Computed values

crystal; symmetry; method; result
Pb3Bi2Te6; R-3m; derived from perturbation theory for the dielectric response (r2SCAN); "largest principal refractive index 5.07; mean Born charge of Bi 6.33 e"
V7SbO20; P1; derived from perturbation theory for the dielectric response (r2SCAN); "largest principal refractive index 2.92; largest principal Born charge of V 7.95 e"